Calculated properties

formula  case  functional  remark  result
bare monoclinic HfO2(-111) slab  one impact of a neutral 5 eV O atom, normal incidence, impact parameters 0.80 Å to O (1.2 Å deep) and 1.59 Å to Hf (1.2 Å deep), slab at 0 K, depth measured from the topmost host atom, positive inward  r²SCAN molecular dynamics  the total energy wasn't well conserved; one trajectory, not a mean  kinetic energy of the substrate at t = 46.1 fs 3.10 eV; kinetic energy of the substrate at t = 70.5 fs 2.88 eV; kinetic energy of the substrate at t = 94.2 fs 2.01 eV; kinetic energy of the substrate at t = 133 fs 3.31 eV; kinetic energy of the substrate at t = 201.3 fs 2.77 eV; kinetic energy of the substrate at t = 237 fs 3.36 eV
the gas-phase ion-pair formation e⁻ + InMe(NMe2) → In(NMe2)⁺ + CH3⁻ + e⁻  -  r²SCAN-D4//ωB97X-D3(BJ)  not checked against measurements  thermochemical threshold at 0 K 7.65 eV
cubic rocksalt (B1) AlN with calcium and tantalum substituting 4.17% and 2.08% of the cations, respectively  relaxed lattice parameters and positions (zero stress), one Al45Ca2TaN48 SQS, no configurational averaging  DFT (PBEsol)  not checked against measurements  a-axis length 4.096 Å
atomic I adsorbed on Mo/Si-terminated tetragonal MoSi2(110)  -  r²SCAN+rVV10//rev-vdW-DF2  the same calculation in rev-vdW-DF2 missed its lab check  chemisorption or physisorption energy (negative if bound) -2.90 eV; E_f (vs. HI(g), H2(g)) -1.81 eV